Simulation summary

With r2SCAN+rVV10, we obtain for SiMe4 adsorbed on chlorinated monoclinic HfO2(-111), with 2.3 terminal Cl and 6.9 bridging Cl per nm² (associative (non-dissociative) adsorption at 0.76 nm⁻²) a closest-contact distance between adsorbate H and surface Cl atoms not bonded to each other of 2.92 angstrom.

With transition-state theory on optB88-vdW//r2SCAN+rVV10, we obtain for bis(ethylcyclopentadienyl)ruthenium adsorbed on a full inhibitor layer of 3-hexyne (bound by hexyne → C6H9* + ½ H2; 2.7 per nm²), less one molecule per cell, on bare copper(111) (in-plane cell area 1.48 nm²) (remark: not checked against measurements; with estimated vibrations) an Ea(molecular desorption, 250 °C) in the Arrhenius rate law of 1.08 eV, a log10 of the first-order rate constant for molecular desorption in s⁻¹ at 150 °C of 5.4, a log10 of the first-order rate constant for molecular desorption in s⁻¹ at 250 °C of 7.9 and a log10 of the first-order rate constant for molecular desorption in s⁻¹ at 350 °C of 9.5.

With HSE06 on r2SCAN geometries, we obtain for an O atom (bonded to 2 In and 2 Zn at 2.01 to 2.22 Å) in amorphous InGaZnO_x (In/Ga/Zn molar ratio 5/1/6) (defect-free, melt-quenched sample 2) (remark: such values missed their lab check; a learned potential made the glass) a ¹⁷O quadrupole coupling constant (C_Q) of -2.16 MHz.

Calculations on a short-circuited Ni(111)/ZrO2(111)/Ni(111) capacitor with the film in the ferroelectric Pca2_1 phase (single-domain slab with 6 cation planes, fcc nickel strained to fit it, atomically abrupt interfaces, polarization measured from the cubic fluorite structure) with r2SCAN+rVV10 (remark: not checked against measurements) yield an out-of-plane polarisation at the film centre normalised to the bulk value of 105 %.